{"compound": "Zr2ZnAl", "system": "(100) film, about 11 Å thick ({110} on the underlying tetragonal axes)", "method": "HSE12s", "work function φ [eV]": 3.90}